Simulation summary

Compound	Symmetry	System	Method	Remark	Result	measured
Ta2CaPbO6	I-42m	-	DFT-PBE	-	a-axis lattice constant 5.684 Å; c 8.162 Å	-
Ge2N2O (010)	Cmc21	11.7 Å thick film	PBE+D3(BJ)	doubtful: it includes the strain energy of another functional's geometry	surface energy γ 1.63 J/m^2	-
hcp aluminium (10-10)	-	4.9 Å thick film	revPBE+D3(BJ)	-	surface energy γ 1.38 J/m^2	Al (Fm-3m): mean surface energy = 1.14 J/m² (in ultra high vacuum or helium)
K2SeS2	Cmc21	-	PET-MAD-S 1.6 (machine-learned potential)	-	shear modulus (VRH average) 11.73 GPa; isotropic Young's modulus in the Voigt–Reuss–Hill (VRH) scheme 29.22 GPa; maximum zone-centre phonon frequency ω_max of the modelled cell 371.6 cm⁻¹; mixing enthalpy with respect to Cmc21 K2S3 and Cmc21 K2Se3 -0.356 meV atom⁻¹; Hill-averaged Poisson ratio 0.246; longitudinal sound velocity v_l (polycrystalline) 3.648 km/s	-
InSb2Ga6Al3P12	C2	-	PET-OMAD-S (machine-learned potential)	-	bulk modulus K 63 GPa	-
hcp Co	P63/mmc	(10-10) surface, 8.6 Å film	DFT-PBEsol	-	density of states N(E) averaged over approximately E_F ± 0.2 eV 0.998 states/eV per atom; spin polarisation of the electronic states near the Fermi level -69.77 %; highest spin moment of any atom 1.784 μB	-
Al2InPAs2	Cm	-	DFT-PBEsol	-	CBM effective mass 0.33 m0	-
Heusler InAg2Li	-	-	DFT (r2SCAN)	doubtful	density of states N(E) averaged over approximately E_F ± 0.4 eV 0.287 states/eV per atom	-
AlGa4InN6	P3m1	neutral Li interstitial, 36-atom supercell, referenced to the pure elements	DFT-PBE	-	formation energy 0.93 eV	-
AlGaN2 (110)	P4/mmm	10.4 Å thick film	DFT-PBEsol	-	surface energy γ 1.24 J/m^2	-
HfSiC2	R3m	(11-20) surface, 6.6 Å film	HSE06@PBE	-	theoretical E_g 1.57 eV	-
Pd2CaAs2 (100)	I4/mmm	4.3 Å thick film	DFT (r2SCAN)	doubtful	density of states N(E) averaged over approximately E_F ± 0.2 eV 0.407 states/eV per atom	-
ZnCd5Se6	R3	Bi on the Cd site (site 2 of 3), site fraction 1/10	DFT-PBE	doubtful: the moment doesn't fit the electron count, so bands are partly filled on this k-mesh	net spin magnetisation per cell 0.784 μB; highest spin moment of any atom 0.242 μB	-
silicon(IV) oxide (SiO2)	P1	neutral O monovacancy (site 4 of 8), O-rich limit, 24-atom supercell	DFT (r2SCAN)	doubtful: it includes the strain energy of another functional's geometry	formation energy 6.03 eV	-
ZnHgCdS3	P3m1	neutral S monovacancy (next to 3 Cd and 1 Hg), +2% biaxial epitaxial strain on (0001) (ordered-phase indexing), 24-atom simulation cell, elemental phases as reference	DFT (r2SCAN)	doubtful: it includes the strain energy of another functional's geometry	formation energy 2.33 eV	-
CdZnSeS	Pm	-	DFT-PBEsol	-	crystal density 5.110 g/cc; mean NN distance 2.409 Å; a-axis lattice constant 6.628 Å; lattice constant b 4.018 Å; c 7.049 Å; conventional-cell β 90.57 deg	-
Fe2GeSi	P-6m2	-	DFT-PBEsol	-	E_f -0.32 eV atom⁻¹	-
akimotoite (magnesium metasilicate)	-	(10-11) slab, 7.8 Å thick film	DFT (LDA)	-	ionization energy 5.78 eV	-
awaruite (Ni3Fe)	-	-	MEAM (force field)	doubtful: the cell and its end members may not have kept one structure	enthalpy of mixing ΔH_mix with respect to pure Fm-3m nickel and Fm-3m iron -99.01 meV atom⁻¹	-
Hf2Al8ZnMgN12	Cm	-	DFT-PBE	-	CBM effective mass 0.40 m0	-
Ni2Ge3	P-3m1	-	DFT-PBE	-	lowest optical phonon frequency at Γ (imaginary shown as negative) 64.37 cm⁻¹	-
AlSc2N3 (10-10)	P-3m1	5.4 Å thick film	DFT-PBE	-	surface energy γ 2.44 J/m^2	-
Ga2AlIn3S6	-	free-standing 2D crystal	PBE+D3	doubtful	electron affinity 4.42 eV	-
MoWO6	Pm	free-standing 2D crystal, 2 ML	rev-vdW-DF2	doubtful	electron affinity 7.12 eV	-